compound & system & method & remark & ¹⁷O quadrupole coupling constant (C_Q) [MHz] & EFG tensor asymmetry \\
\hline
amorphous InGaZnO4 of low density (5.24 g/cm³) & O atom (bonded to 1 In and 2 Ga at 1.90 to 2.13 Å), defect-free, quenched sample 8 & r²SCAN & such values missed their lab check; a learned potential made the glass & 6.13 & 0.49 \\